DFT results

* Hg3SSe2 in #156, -2.4% uniaxial strain along [11-20]: DFT (LDA) average volume per atom 26.8 Å³ per atom
* AuAg2 in #12, -0.75% biaxial strain in the (001) plane: EAM (force field) strain-induced change in total energy 0.806 meV atom⁻¹, mean in-plane stress σ∥ (positive = tensile) -1.033 GPa
* La2Mn2O3S2 in #139: PET-OMat-S (machine-learned potential) (remark: not the ground state) lowest optical phonon frequency at Γ (imaginary shown as negative) 21.99 cm⁻¹
* BaTa2O6 in C2/m: TASK calculated lowest direct bandgap 5.184 eV [experimental value: BaTa2O6 (tetragonal, P4/mbm): band gap = 3.8 eV]
* CrNi3 in #221, on the lattice of CrIr3: DFT (PBEsol) magnetic moment 0.56 μB per atom
* HgTlBiSnBr4 in #8: DFT (r2SCAN) lowest optical phonon frequency at Γ (imaginary shown as negative) -66.96 cm⁻¹
* ordered Ba0.5Ca0.5In0.25Ga0.75Al in #107: DFT (r2SCAN) B0 34 GPa
* ordered Sc3Ag2Al0.5In0.5 in #139, on the lattice of Sc6Cu4AlIn: DFT (PBEsol) (remark: without LO-TO splitting) maximum zone-center phonon frequency (no LO-TO splitting) 325 cm⁻¹
* PdPtBr6 in #148: DFT (PBEsol) B0 39 GPa
* Sr2TeBr2 in #164: r2SCAN+D3(BJ) unit-cell parameter a 4.824 Å, unit-cell parameter c 8.703 Å, mass per unit volume 4.380 g cm⁻³, average distance from each atom to its closest neighbor 3.129 Å, avg. distance from Br to its 3 NNs 3.068 Å
* SrCd5O6 in #12: WC calculated E_gap 0.26 eV
* ordered BaZr0.5Ti0.5O3 in #225, +0.75% uniaxial strain along [111]: DFT (PBEsol) εs 128.0